Computed values

According to PBEsol, tetragonal FeCoIn [I4mm] has a N(E) within ~0.2 eV of EF of 0.759 states/eV per atom, an average Fermi velocity of 3.480 10⁵ m/s, a degree of spin polarisation around EF of -48.03 %, a polycrystalline shear modulus in the Voigt-Reuss-Hill approximation of 59.72 GPa, an isotropic Young's modulus in the Voigt–Reuss–Hill (VRH) scheme of 157.4 GPa and a c11 of 190.0 GPa. At the LDA level, cubic NbCoCu4 [F-43m] (+3% biaxial strain in the (001) plane, other dimensions held) (remark: doubtful: the average over energy may be far from the value at the Fermi level itself, and can even change the other way) shows a N(E) within ~0.2 eV of EF of 0.420 states/eV per atom. According to r2SCAN, tetragonal Zr4CoNi [I422] has a N(E) within ~0.2 eV of EF of 1.139 states/eV per atom, a polycrystalline shear modulus in the Voigt-Reuss-Hill approximation of 24.17 GPa, an isotropic Young's modulus in the Voigt–Reuss–Hill (VRH) scheme of 68.04 GPa, a c11 of 166.2 GPa, a c12 of 145.8 GPa and a c13 of 82.17 GPa. According to HSE06, orthorhombic Ta3SnSi [Cmmm] (remark: doubtful) has a N(E) within ~0.2 eV of EF of 0.372 states/eV per atom. According to PBEsol, rhombohedral Ba2Rh2Zn [R-3m] (-0.8% biaxial strain in the (10-10) plane) has a N(E) within ~0.2 eV of EF of 1.053 states/eV per atom, an E(ε) − E(0) of 0.607 meV per atom and an average in-plane stress (tensile positive) of -0.408 GPa. At the PBEsol level, cubic NiCd3 [Pm-3m] shows a N(E) within ~0.2 eV of EF of 0.422 states/eV per atom, an average Fermi velocity of 8.438 10⁵ m/s, a polycrystalline shear modulus in the Voigt-Reuss-Hill approximation of 30.76 GPa, an isotropic Young's modulus in the Voigt–Reuss–Hill (VRH) scheme of 83.61 GPa, a c11 of 120.8 GPa and a c12 of 87.96 GPa. At the r2SCAN level, tetragonal Au3AgIn3Sb2 [I-4m2] (-2% biaxial strain in the (110) plane) shows a N(E) within ~0.2 eV of EF of 0.269 states/eV per atom and an average in-plane stress (tensile positive) of -1.326 GPa. At the r2SCAN level, orthorhombic Zr3PbC [Cmcm] (+1.6% biaxial strain in the (010) plane, other dimensions held) shows a N(E) within ~0.2 eV of EF of 0.484 states/eV per atom, an E(ε) − E(0) of 9.477 meV per atom and an average in-plane stress (tensile positive) of 4.751 GPa. According to HSE06, hexagonal Hf3Ti3CoSeS [P-6] (-0.8% biaxial strain in the (0001) plane) has a N(E) within ~0.2 eV of EF of 0.393 states/eV per atom, an E(ε) − E(0) of 1.574 meV per atom and an average in-plane stress (tensile positive) of -2.077 GPa. According to r2SCAN+rVV10, orthorhombic WTe3 [Cmcm] has a N(E) within ~0.2 eV of EF of 0.365 states/eV per atom. According to LDA, Ni2CuSn [Fm-3m] (+4.5% shear strain between [110] and [001]) has a N(E) within ~0.2 eV of EF of 0.535 states/eV per atom and an average Fermi velocity of 6.228 10⁵ m/s. At the r2SCAN+D3(BJ) level, Ba6InBiSb [P-6] shows a N(E) within ~0.2 eV of EF of 0.905 states/eV per atom. According to HSE06, TiIr [Pm-3m] (at 12 GPa) has a N(E) within ~0.2 eV of EF of 0.774 states/eV per atom. According to r2SCAN, rhombohedral AlRhH6 [R-3m] has a N(E) within ~0.2 eV of EF of 0.117 states/eV per atom. According to LDA, hexagonal Y3PdIn5 [P-62m] (+1.5% uniaxial strain along [1-100]) has a N(E) within ~0.2 eV of EF of 0.346 states/eV per atom. At the HSE06 level, hexagonal RhCo7 [P-6m2] shows a N(E) within ~0.2 eV of EF of 0.352 states/eV per atom, a degree of spin polarisation around EF of -47.06 % and a max. atomic spin moment ms of 2.153 μB.